reaction cyclo[CCCHCHCH]* → CCHCHCHC* on Al-terminated D023-ZrAl3(110) by harmonic transition-state theory on RPBE//rev-vdW-DF2 → log10(k$_{1}$/s⁻¹), forward step, T = 200 °C 3.5, log10(k$_{1}$/s⁻¹), forward step, T = 300 °C 5.3, log10(k$_{1}$/s⁻¹), forward step, T = 400 °C 6.5, lg(k$_{rev}$/s⁻¹) at 300 °C 10.3
hexagonal BN, C-H pair (C$_\text{N}$–H$_\text{i}$), at the measured lattice, charge 0, atom: N with 3 B at 1.44 to 1.45 Å, 2.5 Å from the defect by PBEsol ΔSCF on r²SCAN geometries (remark: such values missed their lab check) → binding-energy shift of the N 1s photoemission peak from its position in the defect-free material -0.12 eV
4H-SiC, Al-on-C substitution (AlC), 4H, h-site C, charge +3, 2 unpaired electrons, Al off-site, interstitial-plus-vacancy-like, no free-carrier scattering, 1×10²⁰ cm⁻³, direction-averaged by HSE06 (partly with r²SCAN force constants) + T-matrix and Boltzmann transport (remark: the same calculation in r2SCAN missed its lab check on dopants that give free carriers; the defect's scattering is probably a little low; leaves out scattering by the defect's spin or reorientation; from a small supercell, whose images affect the defect strongly) → lattice thermal conductivity at 300 K with defect scattering from force-constant changes only 171 W/(m K)
In/Ta-substituted CaTiO$_{3}$ in the perovskite structure (1 Ti-site In and 1 Ti-site Ta per 8 f.u.), minimum-energy configuration among those sampled, fully optimized, P1 symmetry, a ≤ b ≤ c in pseudocubic notation by PBEsol on r²SCAN+rVV10 geometries (remark: not checked against measurements) → ⟨Z*$_{aa}$⟩ of O -2.91 e, bb component of the Born effective charge tensor averaged over O sites -2.89 e, mean cc component of the Born effective charge tensor of O -2.85 e
HCHO adsorbed on the (111) face of rhodium already covered with 1.9 cyclopentadienyl ligands per square nanometer, cell cross-section 1.57 nm^2 by rev-vdW-DF2 → net atoms-in-molecules (AIM) charge of the adsorbate -0.50 e, adsorption-induced work function change -0.01 eV, upper end of the adsorbate's harmonic vibrational spectrum 2951 1/cm
Si(110) with adsorbed H covering the rest of the surface, gain peak (mostly the Si-H stretch of SiH bonded to Ge and two Si) in the infrared difference spectrum (after less before, reacting groups only, field normal to the surface, 20 cm-1 line width) of the step BH3(g) → BH2* + H* (at two bonded surface atoms (bare Ge and bare Ge)), supercell cross-section 1.3 nm² by r²SCAN+rVV10 (remark: the product may have lower forms) → harmonic frequency ω 2154 1/cm
RhAl (Pm-3m), Ag-on-Al substitution (AgAl), element-rich limits at μ$_{i}$ = μ$_{i}$(pure element) or where a vacancy formation energy reaches zero, other compounds neglected by r2SCAN (remark: not checked against measurements) → Ag impurity formation energy in the Rh-rich limit, referenced to bulk Ag 0.31 eV, Ag impurity formation energy in the Al-rich limit, referenced to bulk Ag 2.09 eV
the aqueous oxidation of the Si-Si bond of SiH(SiH3)(OH)-SiH3 (a cluster model of silicon) by ClO⁻, 3 further explicit waters, etchant at 1 mol/L, an alternative to the lowest path found, multistep oxidation by r²SCAN-D4/SMD//B3LYP-D4 (remark: this method missed its lab check; only the oxidant's O transfer was searched, and its Cl transfer may be much faster) → overall free-energy barrier ΔG‡ (25 °C, largest climb from the reactants or any earlier minimum) 34.7 kJ/mol
monoclinic HfO2 (P21/c), Sr on Hf's site next to a vacancy of O, in its lowest form at each charge by r2SCAN (remark: the supercell may bias an open shell's anisotropy; not checked against measurements) → P$_{min}$ (q = -1, E$_{F}$ at VBM), lowest principal value of the elastic dipole tensor P$_{ij}$ (P > 0 for expansion) 5.7 eV, intermediate principal value of the elastic dipole tensor (positive = expansive) for charge state -1, Fermi level at the VBM 11.1 eV, maximum eigenvalue of the elastic dipole tensor P$_{ij}$ for q = -1 and E$_{F}$ = E$_{VBM}$ (positive = expansive) 18.3 eV
ordered inverse spinel Zn$_{2}$SnO$_{4}$ (P4$_{1}$22), Ir-on-Sn substitution (IrSn) by DD-RSH-CAM → highest thermodynamically stable charge state 2 e, lowest stable net charge -1 e
amorphous oxide with a metal composition of In:Ga:Zn = 1:4:1, O atom (bonded to 3 Ga at 1.87 to 1.99 Å), pristine, quenched model 3 by LAK on r²SCAN geometries (remark: such values missed their lab check; a learned potential made the glass) → nuclear quadrupole coupling constant C_Q of ¹⁷O 5.77 MHz
Mo$_{2}$C (Pbcn), In-on-C substitution (InC), element-rich limits at μ$_{i}$ = μ$_{i}$(pure element) or where a vacancy formation energy reaches zero, other compounds neglected by RPBE on r²SCAN geometries (remark: not checked against measurements) → In impurity formation energy in the Mo-rich limit, referenced to bulk In 7.27 eV, In impurity formation energy in the C-rich limit, referenced to bulk In 7.82 eV
Ti at the Σ3 (112)[1-10] symmetric tilt grain boundary in fcc Ir, one solute atom per 0.72 nm² by r2SCAN (remark: not checked against measurements) → surface binding energy of the solute relative to a substitutional site in bulk Ir, negative for binding, at the most stable site on either fracture surface -0.29 eV
short-circuited TiN(111)/Pca2_1-ZrO$_{2}$(001)/TiN(111) heterostructure with each electrode terminated by its Ti plane, 8 cation planes thick, rock-salt TiN strained to fit the film, abrupt single-domain model, polarization counted from cubic fluorite, with 1/2 H added for each outermost cation at its top interface, polarized away from the top interface, at the interface that the polarization points away from by r²SCAN+rVV10 (remark: not checked against measurements) → d(outermost film cations–first electrode plane) 2.78 Å, vertical buckling in the electrode's terminating layer at the interface 0.16 Å, areal Bader charge density of the nearer half of the electrode 7.87 e/nm², average Bader charge of the film's outermost H atoms -0.75 e, average Bader charge of the film's outermost O atoms -1.41 e, height of the film's outermost H atom relative to its last cation plane 1.76 Å
GaN(10-10), with one F on each top Ga and one H on each top N, band of the antisymmetric Ga-N stretch of NH bonded to three Ga (11 modes per cell), supercell cross-section 1.0 nm² by rev-vdW-DF2 (remark: not checked against measurements; less sure, as it couples to atoms that were held) → I$_{IR}$ per cell (E ⊥ surface) 3.4 km/mol
gaseous S(OMe)2, name: dimethoxosulfur by binary-encounter-Bethe (BEB) theory on G0W0 levels//ωB97X-D3(BJ) (remark: this method missed its lab check) → maximum total electron-impact ionization cross section 13.0 Å²
interstitial hydrogen near the Si$_{2}$N$_{2}$O/Si(001) heterointerface, d = 2.7 Å into Si from interface 1, N-bonded (1) for q = +1, Si-bonded (1) for q = -1 by HSE06 (remark: one site in one model; a metastable level; this method missed its lab check; includes rebonding) → defect level for the vertical transition from charge -1 to 0, measured from the silicon valence band edge 0.31 eV, Franck-Condon relaxation energy in charge state 0 after the vertical transition from -1 0.35 eV, offset ΔQ of the potential energy minima in the configuration coordinate diagram, 0/-1 5.4 amu^½ Å
W(110) with 0.9 F per nm² on its terrace, etch step *WOF2 + *F → WOF3(g) (the W is an adatom, and takes F from the terrace), 1.13 nm² cell by rev-vdW-DF2//r²SCAN+rVV10 (remark: not checked against measurements; the open-shell product is less sure; the saddle may be that of another motion) → E$_{a}$,overall (largest rise from any state to a later one, incl. desorption) 4.43 eV
bare (111)-oriented copper surface, O atom (bonded to C and Ge) of intact adsorbed Ge(OMe)4, 1.14 nm⁻² coverage by RPBE ΔSCF on r²SCAN+rVV10 geometries (remark: not checked against measurements; at best metastable, as a reacted form is lower; the hole is probably overscreened in this small cell) → core-level O 1s binding-energy shift (relative to O bonded to C and Ge in gaseous Ge(OMe)4, after adding the adsorbate-free surface's work function) -2.04 eV
S-substituted tetragonal HfO$_{2}$ (P42/nmc) with S on 6.25% of the anion sites, variable-cell relaxation to zero stress, Hf$_{32}$O$_{60}$S$_{4}$ supercell by LDA (remark: the same calculation in r2SCAN+rVV10 missed its lab check; the tetragonal cell is distorted, and is tetragonal only on average) → ΔE relative to the polar Pca2_1 phase 56.2 meV per formula unit
HfS2 (P-3m1) with P on 1.04% of the S sites (3.1×10²⁰ cm⁻³), layered bulk, neutral dopants in a periodic supercell, undoped r2SCAN+rVV10 lattice parameters, without SOC by TASK on r²SCAN+rVV10 geometries (remark: not checked against measurements) → doping-induced valence-band-edge shift ΔE$_{v}$ for the lowest split component (minority spin) -0.162 eV, minority-spin spectral weight carried by the lowest level arising from the splitting of the valence band maximum (VBM) 10 %, dopant-induced shift ΔE of the second-lowest sublevel of the minority-spin valence-band edge -0.119 eV, minority-spin spectral weight of the second-lowest level of the split valence band edge 16 %, third-lowest split VBM level, shift on doping, minority spin 0.003 eV, share of the valence band edge spectral weight carried by its third-lowest sublevel, minority spin 59 %
first intermediate in the aqueous cleavage of the Si-O bond of Si(NH2)2(OH)-OSiH3 (a cluster model of silicon oxynitride) by F⁻ with NH4⁺, 3 further explicit waters, etchant at 1 mol/L, its parts already together, associative path; at this point: adduct by ωB97M-V/SMD//B3LYP-D4 → WBI of the Si–O bond to the leaving group 0.57, IAO partial charge of the central Si 1.79 e, IAO charge on the leaving O -1.04 e
Cu(dmap)2(ads) → Cu(CH$_{3}$N(CH$_{3}$)CH$_{2}$C(CH$_{3}$)O)(dmap)(ads) + H(ads) on θ-CuAl$_{2}$(001) with Al termination and 5.5 C$_{2}$H$_{5}$/nm² preadsorbed, 1.83 nm² cell, dmap: 1-dimethylamino-2-propoxide by harmonic transition-state theory on rev-vdW-DF2 (remark: this method missed its lab check on clean surfaces' barriers; the surface itself rearranges; the layer rearranges into a higher form than its reference, and a lower one may exist; may be too fast, as any rise to the separated fragments isn't counted) → log10 of the reactive uptake coefficient at 300 °C, excluding site blocking by the layer -17.3
amorphous Ga-Zn mixed oxide with a molar Ga-to-Zn ratio of 1:1, Ga atom (bonded to 4 O at 1.80 to 1.88 Å), pristine, quenched model 3 by LAK on r²SCAN geometries (remark: such values missed their lab check; a learned potential made the glass) → gallium-71 quadrupolar coupling C_Q 14.0 MHz
MoO$_{2}$I$_{2}$* dissociation to MoO$_{2}$I* + I* on H/Mo(321) with 10.8 H atoms/nm², cell cross-section 1.11 nm^2 by r²SCAN+rVV10//rev-vdW-DF2 (remark: the same calculation in rev-vdW-DF2 missed its lab check on clean surfaces' barriers; the layer rearranges into a higher form than its reference, and a lower one may exist; it may split as it lands) → reaction barrier measured from the adsorbed reactant 0.12 eV
amorphous oxide with a metal composition of In:Ga:Zn = 2:1:1, O atom (bonded to 4 In; 3.28 Å from the defect) at interstitial H (charge -1; as a hydroxyl; nearest metals In at 2.4 Å, Ga at 2.5 Å, In at 2.8 Å, In at 2.8 Å and In at 3.2 Å) by r2SCAN (remark: such values missed their lab check; a learned potential made the glass; it may ionize in a larger cell; metals trap two of the electrons, and in HSE06 such forms are almost never as stable as charge +1; includes a lasting rearrangement of the glass) → nuclear quadrupole coupling constant C_Q of ¹⁷O -2.93 MHz, asymmetry parameter η of the electric field gradient tensor 0.47
N DB with two Si back bonds near the Si$_{3}$N$_{4}$/Al$_{0.25}$Ga$_{0.75}$N interfaces on the polar faces, 5.5 Å into the amorphous Si3N4 from interface 1, the metal face, (0001), of Al0.25Ga0.75N against Si3N4, total charge 0, reaction: N• + H2 → N-H + H by RPBE (remark: one path at one site in one model; not checked against measurements) → reaction energy at infinite separation of reactants and products 0.25 eV
gas-phase reaction of Ir(CH$_{2}$CHCH$_{2}$)(CO)$_{3}$ with CH$_{4}$ giving the oxidative-addition product IrH(CH$_{2}$CHCH$_{2}$)(CH$_{3}$)(CO)$_{3}$ by ωB97M-V//ωB97X-D3(BJ) (remark: this method missed its lab check on activation energies) → ΔH‡(298 K) relative to separated reactants on the singlet surface 158.6 kJ/mol
otherwise clean Ge(001)-2×1, reaction CH3* + H* → CH4(g) (recombinative desorption) at the two atoms of one dimer (Ge-CH3 and Sn-H), 2.56 nm² cell by r²SCAN+rVV10 (remark: the surface rearranged as it relaxed) → d(C–H) at the TS (bond formed) 1.57 Å, R(Ge-C) in the transition-state geometry, bond broken 2.21 Å, R(Sn-H) in the transition-state geometry, bond broken 2.32 Å, lower limit of the transition-state imaginary frequency 1201 1/cm
hydrogen-free silicon oxycarbide glass with 9 atomic percent carbon (simulated as Si$_{42}$C$_{10}$O$_{64}$), reaction Si-O + CH3OH → Si-OCH3 + H-O of one molecule with one Si-O bond, reaction at the bond whose TS lies lowest of those examined by r²SCAN+rVV10 (remark: barely checked against measurements; the glass is a bond-switching model; probably about 0.2 eV too low, to judge by coupled cluster on molecules; includes the molecule's move from another atom, where it may react more easily) → activation energy relative to the molecule's lowest-energy state next to the bond 0.66 eV
IrO$_{2}$ (P4$_{2}$/mnm), Pt diffusion by exchange with a vacancy, substitutional on the Ir site, paired with V_Ir by r2SCAN (remark: a structure wasn't relaxed in its final electronic state) → Q$_{Bader}$(Pt), lowest-energy state 1.73 e, Pt magnetic moment in the lowest-energy configuration 0.02 μ_B, defect-induced volume change upon relaxation, lowest-energy state -3.2 Å³, shortest Pt-O distance in the lowest-energy state 1.97 Å
gas-phase ligand-exchange reaction SiH$_{2}$F$_{2}$ + BH$_{3}$ → SiH$_{3}$F + BH$_{2}$F by PBE0-D3(BJ)//ωB97X-D3(BJ) (remark: not checked against measurements) → 298 K reaction enthalpy -3.9 kJ/mol